Simulation summary

Task: estimate the RPBE result for diffusion of C along the (11-22)[1-100] symmetric tilt GB in hcp Ru (remark: the same calculation in r2SCAN missed its lab check).
Answer: substitutional C energy relative to the most stable C site there 2.01 eV and energy of C in the interstitial position above its ground-state configuration there 0.00 eV

Q: What does r²SCAN give for C diffusion along the coincidence interface of Cu(111) with N-terminated WC-type TaN(0001) (matched at 4:3 surface cells, rotated by 30°, TaN strained by -0.6% and -0.6%) (remark: this method missed its lab check; an idealized interface)?
A: The substitutional C energy relative to the most stable C site there is 0.00 eV and the energy of C in the interstitial position above its ground-state configuration there is 0.28 eV.

Q: What does RPBE give for C diffusion along the Σ9 (111)/(-1-15)[1-10] asymmetric tilt grain boundary in fcc Cu (remark: the same calculation in r2SCAN missed its lab check)?
A: The substitutional C energy relative to the most stable C site there is 0.60 eV.

Q: What does RPBE give for C diffusion along the Σ5 (001) twist grain boundary in bcc Mo (remark: the same calculation in r2SCAN missed its lab check)?
A: The substitutional C energy relative to the most stable C site there is 2.21 eV and the energy of C in the interstitial position above its ground-state configuration there is 0.00 eV.

Q: What does RPBE give for C diffusion along the coincidence interface of Cu(001) with TiN(001) (13:9 coincidence cell, rotation angle 33.7°, TiN strained by 1.5% and 1.5%) (remark: the same calculation in r2SCAN missed its lab check; an idealized interface)?
A: The substitutional C energy relative to the most stable C site there is 0.04 eV and the energy of C in the interstitial position above its ground-state configuration there is 0.00 eV.

Q: What does r²SCAN give for GB diffusion of C in fcc Au, Σ9 (221)[1-10] symmetric tilt boundary (remark: this method missed its lab check)?
A: The substitutional C energy relative to the most stable C site there is 0.23 eV and the energy of C in the interstitial position above its ground-state configuration there is 0.00 eV.